Computed values

lone Nb in HfO2, 5 nm on 2.6 nm of SiO2 was studied in r2SCAN (Freysoldt), where its E_B equals 0.000 eV, its MW equals 3.41 V, its log10 of the retention time in seconds equals 2.38 and its log10 of the erase time in seconds equals -3.35.